Simulation summary

According to r²SCAN, SnTa (P-3m1) has a formation energy of 0.0 eV per atom. At the r²SCAN level, the (211) surface of Co6RhPd (Fm-3m) shows a surface energy of 2.4 J/m². According to r²SCAN, AlBrF₄ (P2₁/c) has a bulk modulus of 38 GPa. According to r²SCAN, Cr₂C (P-3m1) (nonmagnetic calculation) has a formation energy of 0.1 eV per atom. At the r²SCAN level, Mn₂La₃N₆ (I4/mmm) shows a density of 6.75 g/cm³, a cohesive energy of 5.39 eV/atom and a states at Fermi level of 0.35 per eV per atom. At the r²SCAN level, OsVSi (Pnma) shows a volume of 14 Å³ per atom. According to r2SCAN+rVV10, LuSiBr₆ (P-31m) has a formation energy of -1.4 eV per atom. At the DD-r2SCANH with spin-orbit coupling level, GaTlSe₂ (C2/c) shows a calculated band gap of 2.0 eV. In experiments on GaTlSe2 (monoclinic, C2/c), the band gap is 1.95 eV (indirect).